Computed values

Formula, Symmetry, Theory, Remark, ΔE relative to I41/amd [meV/atom]
orthorhombic water (H2O), "C2221, no. 20", LDA, doubtful: it includes the strain energy of another functional's geometry, -40.94
wurtzite cuprous chloride, -, optB86b-vdW, doubtful: it includes the strain energy of another functional's geometry, 6.80